DFT results

formula; symmetry; system; theory; remark; result
platinum; Fm-3m; step along [011] on the (100) surface, unreconstructed, one layer high, from the vicinal (11 -1 1) surface with terraces 15.2 Å wide, for the Pt atom with 10 neighbours within 3.32 Å; GGA-PBEsol; -; "z − z_bulk (z along the outward normal of the vicinal surface) 0.19 angstrom; mean bond-length relaxation (d − d_bulk)/d_bulk 0.7 %; centre of the occupied d band (εd − EF) -2.86 eV"
TiN; Fm-3m; open step along [11-2] on the N-ended (111) surface, unreconstructed, one layer high, from the vicinal (7 11 9) surface with terraces 13.4 Å wide, second lowest-energy edge termination in PBEsol at midway chemical potentials, whose least coordinated atom is N with 2 neighbours, stoichiometric, for the N atom with 5 neighbours within 2.53 Å; GGA-PBEsol; -; "z − z_bulk (z along the outward normal of the vicinal surface) -0.19 angstrom; mean bond-length relaxation (d − d_bulk)/d_bulk 0.4 %"
silicon dioxide; P3_121; (10-11) facet, α-quartz structure, 16.7 Å slab, relaxed in the 1×1 cell, a corrugated cut whose sides interlock by 0.76 Å, with O outermost on both sides, for the O atom 0.86 Å below the outermost atom; r²SCAN; "the slab may have begun to change phase, so it may depend on the thickness; the indices depend on the axes' setting, which may be turned 180° about c from the usual one"; "z − z_bulk (z along the outward surface normal) -0.12 angstrom; in-plane shift Δr∥ from the bulk lattice site 0.25 angstrom; q_Bader -1.63 e; minimum O-Si distance 1.61 angstrom"